r2SCAN+SOC run on As4Ta3W in C2 finished: E_f = -0.44 eV/atom
r²SCAN run on CoGeTi in P-62m, (0001)-plane biaxial strain: +3.6% (remark: doubtful) finished: lowest optical phonon frequency at Γ (imaginary shown as negative) = 84.13 1/cm
r²SCAN run on KMg4Sr in F-43m finished: ρ(300 K) = 23.7 micro-ohm cm
PBEsol run on GeSi3Y4 in Cm (remark: without LO-TO splitting) finished: highest-frequency Γ mode without LO–TO splitting = 339 1/cm
PBEsol+SOC run on CGa2Mn2Y in P4/mmm, -3% uniaxial deformation along [100] finished: magnetic moment per atom = 0.34 Bohr magnetons per atom
HSEsol run on Cu2Sb-type manganese aluminum germanide finished: magnetic moment per atom = 1.15 Bohr magnetons per atom; vs expt.: saturation moment per atom 0.567 μB (Cu2Sb type, spontaneous moment)
rVV10 run on As2Ca3P in P-62m, -0.75% uniaxial deformation along [0001] finished: DOS near EF (about ±0.4 eV) = 0.089 states/eV per atom
r²SCAN run on Cs2NaInCl4 in P2/m finished: average of the 6 shortest interatomic distances from the Cl site = 3.269 Å
r²SCAN run on CuLu3Sb2Te2 in P-4m2 finished: crystallographic density Dx = 6.320 g/cm3, mean distance to the closest neighbouring atom = 2.824 Å, length of lattice vector a = 4.654 Å, unit-cell edge length c = 13.19 Å, average of the 4 shortest interatomic distances from the Lu site = 2.920 Å
r²SCAN run on AgGaPdPt in I4/mmm, (001)-plane biaxial strain: -1% finished: DOS near EF (about ±0.2 eV) = 0.245 states/eV per atom, strain energy per atom = 1.712 meV atom⁻¹, average in-plane normal stress (+ tensile, − compressive) = -1.705 GPa
HSE06 run on NbRuAs in F-43m finished: E_f = -0.74 eV/atom
r²SCAN run on La4Pt2SiGe5 in Fmm2 finished: crystallographic density Dx = 8.017 g/cm3, mean distance to the closest neighbouring atom = 2.699 Å, length of lattice vector a = 8.634 Å, b-axis length = 8.771 Å, unit-cell edge length c = 14.63 Å, mean nearest-neighbour (NN) distance of germanium for a coordination number of 3 = 2.507 Å
PBEsol run on Heusler InMgNi2 finished: ρ(300 K) = 6.3 micro-ohm cm
HSEsol run on MoTa2Zn in P4/mmm finished: calculated bandgap = 0.00 eV
PET-OMat-S (machine-learned potential) run on AgHfSb in P4/nmm (remark: doubtful: it relaxed to a cell whose proportions differ from the given one's by over 8%) finished: volume per atom = 22.8 Å³/atom
MACE-MPA-0+D3(BJ) (machine-learned potential) run on BrCl3Li3Na in Pm-3m finished: volume per atom = 18.5 Å³/atom
HISS run on Br2O2Pb4S in C2/m finished: calculated direct band gap = 2.764 eV
rVV10 run on Y3B2 in R-3m (remark: without LO-TO splitting) finished: highest-frequency Γ mode without LO–TO splitting = 457 1/cm
HSE06 run on AsCa2CdSb in Cmc21, cell parameters taken from Ca2MgAsSb finished: calculated bandgap = 1.33 eV
LDA run on Ga4Al2N5Sb in P3m1 finished: DOS near EF (about ±0.4 eV) = 0.098 states/eV per atom
Stillinger-Weber (force field) run on Hg4S3Te in P-43m finished: transverse elastic wave velocity in the polycrystal = 1.623 km/s, elastic Debye temperature θD = 180.9 K
rev-vdW-DF2 run on Nb3Te2 in I4/mmm finished: volume per atom = 22.9 Å³/atom
r²SCAN run on CaLa2Se4 in Fd-3m, on the lattice of SrLa2Se4 finished: lowest optical phonon frequency at Γ (imaginary shown as negative) = 39.13 1/cm, direction-averaged optical dielectric constant = 4.867, n∞ (orientational average) = 2.206, extraordinary minus ordinary refractive index = 0.000
PET-MAD-S 1.6+D3(BJ) (machine-learned potential) run on AsBa4FSe2 in P2/m finished: E_f = -2.33 eV/atom